Compound & System & Theory & Remark & Shortest W-W bond length in the cluster [angstrom] & Nearest-neighbor distance to a surface O atom [angstrom] & net Bader charge of the cluster [e] & Cluster-projected net spin moment, Hirshfeld scheme [μ_B] & Adhesion energy of the cluster to the support, without cluster relaxation energy (positive = attractive) [eV] \\
\hline
a 6-atom W cluster on bare MgO(100) & lowest flat-lying form & r2SCAN+rVV10 & the flat form isn't level & 2.22 & 2.10 & -0.43 & 0.0 & 6.85 \\